Simulation summary

an extra B atom in amorphous Al60Ti40, mean over cells, at the most stable site | r2SCAN meta-GGA (remark: a most stable site has a host atom moved to another place, and a lower one may have been missed; a learned potential made the glass) | distance from B to the nearest host atom 2.19 Å | CN(B) 7.7
added boron atom in amorphous Ta4N5, mean over cells, at the most stable site | r2SCAN meta-GGA (remark: a most stable site has a host atom moved to another place, and a lower one may have been missed; a learned potential made the glass) | distance from B to the nearest host atom 1.45 Å | CN(B) 6.7